First-principles data

Co(0001) [P6_3/mmc] contact to MgCl2(0001) [P-3m1]; r2SCAN+rVV10 with HSE06 band edges (remark: this method failed a lab check: a barrier's change between two metals on one substrate); n-type Schottky barrier height 2.40 eV; p-type Schottky barrier height 4.60 eV
ScSe(100) [Fm-3m] contact to KF(100) [Fm-3m]; r2SCAN+rVV10 with HSE06 band edges (remark: this method failed a lab check: a barrier's change between two metals on one substrate); n-type Schottky barrier height 0.338 eV; p-type Schottky barrier height 8.06 eV
Ta on InGaAs2(001); r2SCAN with HSE06 band edges (remark: this method failed a lab check: a barrier's change between two contacts on one III–V crystal; this method failed a lab check: a barrier's change between two nitrides or other such compounds on Si or Ge); n-type Schottky barrier height -0.0276 eV; p-type Schottky barrier height 0.547 eV
AuSn(0001) [P6_3/mmc] contact to CdF2(111) [Fm-3m]; r2SCAN+rVV10 with HSE06 band edges (remark: this method failed a lab check: a barrier's change between two metals on one substrate); n-type Schottky barrier height 0.528 eV; p-type Schottky barrier height 4.70 eV